Simulation summary

- an O vacancy near the interface of amorphous Al2O3 on amorphous In3GaZn2O8, 5.4 Å into the amorphous In3GaZn2O8 from interface 1, at a site bonded to 3 In + 1 Zn: TASK (remark: one site in one model; a metastable level in HSE06; the glass itself may hold the carrier; a nearby site is lower; a lower state of another sort isn't counted; a charge may be bound only by the small cell; a lower structure may be missing; the same calculation in HSE06 missed its lab check) transition level above valence band of amorphous In3GaZn2O8 (+2/+1) 2.03 eV